We ran r²SCAN+rVV10 with HSE06 band edges on F-43m GaP(110) on R-3m RbDyO2(10-14) (remark: 4f levels left out) and found that its ΔEv (film relative to the substrate) is 2.23 eV and its ΔEc (film relative to the substrate) is -0.591 eV. When I-42d CuGaS2(101) on P21 HfZrO4(102) [ferroelectric hafnia (210)] is calculated with r²SCAN+rVV10, the work of separation (WoS) is 1.11 J/m^2, the minimum distance across the interface d_min is 1.92 Å and the dipole-induced potential shift at the interface is 1.48 eV.